Calculated properties

an Ge atom inserted into amorphous WN (relaxed from the largest voids, mean over sites) was studied in RPBE on r2SCAN geometries (remark: the same calculation in r2SCAN missed its lab check; a learned potential made the glass; some hops end in hardly any well; single hops understate the barrier to diffusion), where its lowest single-hop migration barrier equals 1.57 eV and its dissolution energy at the saddle point of the lowest-barrier hop, relative to bulk Ge equals 2.98 eV.